Q: What does DFT-r2SCAN give for a chlorine–hydrogen defect pair (Cl_{S}–H_{i}) in tungstenite (WS2) (P63/mmc, hexagonal) (2H polytype, at the measured lattice, charge 0, Cs symmetry, local vibrational mode: the highest of 6, mainly a stretch of W-H)?
A: The anharmonic fundamental wavenumber (along this mode alone) is 2252 cm-1, the anharmonic first-overtone wavenumber is 4414 cm-1, the anharmonic fundamental wavenumber (with D in place of H) is 1615 cm-1, the anharmonic H/D wavenumber ratio is 1.394 and the anharmonic change of the wavenumber (from the harmonic one) is -3.7 %.

Task: estimate the DFT-HSE06 result for an iridium-on-zinc substitution in zincite (ZnO) (charge 0, spin 3/2, about C3v symmetry, nucleus: O with 4 Zn at 1.97 to 1.98 Å, 3.31 Å from the atom with the most spin).
Answer: principal ¹⁷O hyperfine value (smallest in size) -1.40 MHz, principal ¹⁷O hyperfine value (middle in size) -1.40 MHz, principal ¹⁷O hyperfine value (largest in size) -2.73 MHz and core-polarization part of the isotropic ¹⁷O hyperfine coupling 0.10 MHz

Q: What does ωB97X-D3(BJ) give for the gas-phase reaction Hf(CH3)2Cp2 + SiH3OH → Hf(OSiH3)(CH3)2Cp + CpH (second reactant: a molecular model of a lone silanol, in its smallest model; surface modeled: silica)?
A: The reaction entropy at 298 K and 1 bar is 40.8 J/(mol K).

Task: estimate the PBEsol at r2SCAN's lattice result for Ga on Si's site next to P on C's site in 4H-SiC (P63mc) (4H polytype, charge 0, Cs symmetry).
Answer: mean distance from P to 3 Si neighbours (for the defect's P) 2.131 Å

Task: estimate the PBEsol on HSE06 geometries result for a germanium–hafnium defect pair (Ge_{Si}–Hf_{Si}) in β-Si3N4 (P63/m, hexagonal) (defect charge -1, electron spin 1/2, point symmetry ~C1) (remark: this charge is never the stable one).
Answer: net spin on all the Ge atoms 0.00 electrons, net spin on all the Hf atoms 0.34 electrons, net spin on all the N atoms 0.32 electrons and net spin on all the Si atoms 0.34 electrons

Q: What does RPBE on rescaled r2SCAN geometries give for a freestanding [2-1-10]-oriented nanowire, 0.58 nm in diameter, of Al3Pt2 (P-3m1, trigonal) (modeled as a periodic Al4Pt3 cell of 7 atoms) (remark: functionals differ widely on its moments)?
A: The density of states at the Fermi level is 0.914 states/(eV atom).

Task: estimate the DFT-r2SCAN result for CdTe:Li (F-43m, N_Li = 9.0×10²⁰ cm⁻³, 6.25% of Cd sites) (neutral impurity under periodic boundary conditions, site-symmetry group -43m, cell constrained to the undoped r2SCAN+rVV10 lattice) (remark: not checked against measurements).
Answer: mean nearest-neighbor distance of Li 2.734 Å, displacement of Li from the lattice site 0.00 Å and mean nearest-neighbor distance of the replaced atom in the undoped host 2.822 Å

Q: What does rev-vdW-DF2 give for rhodium replacing one titanium atom 0.6 Å below the C54 TiSi2(131) surface terminated by silicon and titanium (lattice parameters a < b < c) (remark: this method missed its lab check on pure metals)?
A: The substitution energy (Rh taken from solid Rh, Ti returned to solid Ti) is -0.30 eV and the segregation energy (from the like site 4.6 Å deep, negative if this site is favored) is -0.70 eV.